{"compound": "CoSb2Te5", "space_group": "P-3m1", "method": "r2SCAN+rVV10", "net spin moment [μ_B/atom]": 0.00}
{"compound": "Pd14Ag4Hg16Cd15S10", "space_group": "P-4m2", "method": "r2SCAN+rVV10", "net spin moment [μ_B/atom]": 0.00}
{"compound": "Cr2O2(BO3)", "space_group": "C2/c", "method": "r2SCAN+U", "remark": "the magnetic order is undecided", "net spin moment [μ_B/atom]": 0.62}
{"compound": "CuSeO4", "space_group": "Pnma", "method": "r2SCAN+rVV10", "net spin moment [μ_B/atom]": 0.00}
{"compound": "RhSiSb", "space_group": "Cmce", "method": "r2SCAN+rVV10", "net spin moment [μ_B/atom]": 0.00}
{"compound": "Cu2HfO3", "space_group": "P21/c", "method": "DFT (r2SCAN)", "net spin moment [μ_B/atom]": 0.00}
{"compound": "BaNiInO4", "space_group": "P-1", "method": "r2SCAN+U", "remark": "the magnetic order is undecided", "net spin moment [μ_B/atom]": 0.14}
{"compound": "PtAlNbO6", "space_group": "P2/m", "method": "DFT (r2SCAN)", "net spin moment [μ_B/atom]": 0.00}
{"compound": "YbSiBr6", "space_group": "P-1", "method": "r2SCAN+rVV10", "remark": "the magnetic order is undecided", "net spin moment [μ_B/atom]": 0.06}
{"compound": "Al4O5", "space_group": "C2/c", "method": "DFT (r2SCAN)", "net spin moment [μ_B/atom]": 0.00}
{"compound": "ScRhTiO6", "space_group": "P312", "method": "r2SCAN+U", "net spin moment [μ_B/atom]": 0.00}
{"compound": "CoPd2HfO6", "space_group": "C2/m", "method": "r2SCAN+U", "net spin moment [μ_B/atom]": 0.00}
{"compound": "ZrCoRh2", "space_group": "P4/mmm", "method": "DFT (r2SCAN)", "net spin moment [μ_B/atom]": 0.60}
{"compound": "MoMn3Ga2C2", "space_group": "P3m1", "method": "DFT (r2SCAN)", "remark": "the magnetic order is undecided", "net spin moment [μ_B/atom]": 0.00}
{"compound": "Ni2IrO5", "space_group": "P-1", "method": "r2SCAN+U", "net spin moment [μ_B/atom]": 0.28}
{"compound": "Ni2SiTe4", "space_group": "P21/m", "method": "r2SCAN+rVV10", "net spin moment [μ_B/atom]": 0.00}